{"formula": "RbCrCl3", "sg": "Cc", "xc": "a study of an altermagnet's splitting in HSE06 (with r2SCAN+U's k-mesh correction)", "mean altermagnetic splitting in HSE06 [eV]": 0.082}
{"formula": "VOs2", "sg": "Pnma", "xc": "r2SCAN", "density [g/cm³]": 17.25, "energy above competing phases [meV/atom]": 136, "cohesive energy [eV/atom]": 7.06, "states at Fermi level [per eV per atom]": 1.00}